amorphous SiBCN with 8% H (modelled as Si28B24N54C8H10), one He atom
functional: r2SCAN on r2SCAN+rVV10 geometries
remark: not checked against measurements; the glass is a bond-switching model
median activation energy of permeability for 5 model cells (peak of the lowest-barrier path across the glass, gas-phase reference): 0.31 eV
median diffusion barrier over 5 cells (highest point on the lowest-barrier path through the glass, relative to the lowest-energy site): 0.31 eV

C₉₆H₅₄ model of a-C:H at 36 at% H, one HCl molecule, at the diffusion bottleneck of one model cell, within a ring of 25 carbon atoms, centred 1.47 Å from the nearest atom of the undistorted glass, with a closest contact of 1.94 Å between H and H
functional: rev-vdW-DF2 on r2SCAN+rVV10 geometries
remark: not checked against measurements; the glass is a bond-switching model; for the intact gas, which may also react with the glass
percolation barrier for permeation through the glass, measured from the free gas: 2.22 eV
migration barrier from the lowest-energy site to the highest saddle point on the most favorable path through the glass: 1.97 eV